Simulation summary

crystal & symmetry & case & functional & remark & equilibrium activation energy of diffusion by Hf vacancies, from its most stable site (Hf-rich) [eV] & equilibrium activation energy of diffusion by Hf vacancies, from its most stable site (N-rich) [eV] \\
\hline
HfN & Fm-3m & tantalum impurity atoms dissolved, rich limits set by the pure elements or spontaneous vacancies, ignoring other compounds & r²SCAN & this method missed its lab check & 5.39 & 4.51 \\